## Au1 Ge1 La1 Sr1 [F-43m], neutral point defect v_La, 32-atom simulation cell, with respect to the elemental phases
HSE06 results
remark: doubtful: it includes the strain energy of another functional's geometry
E_form: 2.89 eV

## SnSi3 [P-4m2], neutral Si vacancy (next to 2 Si and 2 Sn), 32-atom cell, Si-rich
LDA results
E_form: 1.88 eV

## Hf1 S6 Se2 Sn3 [P3m1], neutral point defect v_S (site 2 of 6), 36-atom simulation cell, with respect to the elemental phases
LDA results
remark: doubtful: it includes the strain energy of another functional's geometry
E_form: 1.62 eV

## Mg1 N5 Ti4 [Immm], neutral point defect v_N (site 2 of 3), 50-atom simulation cell, with respect to the elemental phases
PET-OMAD-S (machine-learned potential) results
E_form: 3.13 eV

## Nb1 S3 Te1 W1 [Pm], neutral point defect v_S (site 2 of 3), 36-atom simulation cell, with respect to the elemental phases
rVV10 results
E_form: 3.02 eV

## Hg1 Se8 Zn7 [Pm], neutral point defect v_Zn (site 7 of 7), 32-atom simulation cell, with respect to the elemental phases
PET-MAD-S 1.6 (machine-learned potential) results
E_form: 3.43 eV

## Nb1 Si8 Ti6 Zr1 [P2/m], neutral point defect v_Ti (site 3 of 4), 32-atom simulation cell, with respect to the elemental phases
r²SCAN+SOC results
E_form: 1.72 eV

## As3 Ga8 P3 Sb2 [Amm2], neutral point defect v_Ga (next to 4 P), 32-atom simulation cell, with respect to the elemental phases
PBEsol results
remark: doubtful
E_form: 3.49 eV